Formula, Symmetry, Case, Theory, ¹⁴N Fermi contact hyperfine constant [MHz], ¹⁴N dipolar HFCC A_dip (A∥ = A_iso + 2A_dip) [MHz], C_Q(¹⁴N) [MHz], Asymmetry of the EFG tensor, Site spin magnetisation (Voronoi-cell integration) [electrons], Local s-channel spin population (PAW-sphere projection) [electrons]
wurtzite AlN, P63mc, "Hf on Al's site next to a vacancy of N, charge +1, spin 1/2, about Cs symmetry, nucleus: N with 4 Al at 1.86 to 1.91 Å, 4.23 Å from the atom with the most spin, mean of 2 alike", hybrid DFT (HSE06), 2.15, 0.46, 0.28, 0.38, 0.008, 0.001